Simulation summary

formula & space group & system & method & remark & result & experiment \\
\hline
corundum V2O3 & - & (10-10)-plane biaxial strain: -3% & HSE06 & - & largest single-site spin moment (m_max) 1.639 μB & unstrained V2O3 (R-3c): ordered moment 1.2 μB (for V) \\
Sr2CdSe2F2 & P-4m2, no. 115 & with the lattice vectors of Ba2CdSe2F2 & DD-r2SCANH & - & calculated minimum direct band gap 3.247 eV & - \\
Li3Cl2At & Imm2, no. 44 & (001)-plane biaxial strain: -1.2% & PBEsol & without LO-TO splitting & highest phonon wavenumber at q = 0 (without LO–TO splitting) 385 cm-1 & - \\
Cd3Zn2S4Te & R3m, no. 160 & - & HSE06 & - & calculated minimum direct band gap 1.203 eV & - \\
CrNiF6 & R-3, no. 148 & - & HSE06 & - & calculated energy band gap 2.69 eV & - \\
Ga2O3 & P63/mmc & - & r²SCAN & - & crystal density 6.110 g/cc; average distance from each atom to its closest neighbor 1.942 Å; unit cell dimension a 3.144 Å; unit-cell edge length c 11.90 Å; closest interatomic contact involving gallium 1.815 Å & Ga2O3 (corundum, R-3c): density 6.44 g/cm³ (calculated from unit cell) \\
Pb6S5Te & C2/m, no. 12 & - & PBEsol & - & K0 56 GPa & - \\
TeO2 & Fdd2, no. 43 & +3% shear, axes [100] and [010] & r2SCANh & doubtful: the step to a band edge, which was taken from another method's bands, may not hold here & calculated energy band gap 4.28 eV & unstrained TeO2 (amorphous): optical gap 3.37 eV \\
Sc3N & P6_3/mcm, no. 193 & - & HSE06 & doubtful: it includes the strain energy of another functional's geometry & ΔHf -0.94 eV atom⁻¹ & - \\
Ca2CdI2Br4 & C2/m, no. 12 & - & HSE06+D3(BJ) & - & electron effective mass m* 0.37 m_0 & - \\
W4GaGe & P4/mmm, no. 123 & - & optB88-vdW & - & density of states N(E) averaged over approximately EF ± 0.2 eV 0.787 states/eV per atom & - \\
sphalerite (ZnS) & - & +3% shear, axes [110] and [001] & PBEsol & - & lowest q = 0 optical phonon frequency ν_opt (minus sign if imaginary) 276.7 cm-1; orientation-averaged phonon thermal conductivity at 300 K 39.18 W m-1 K-1; average κL at 300 K (isotopically pure) 44.95 W m-1 K-1 & unstrained ZnS (cubic, F-43m): thermal conductivity 0.27 W/(cm K), or 27 W/(m K) (300 K) \\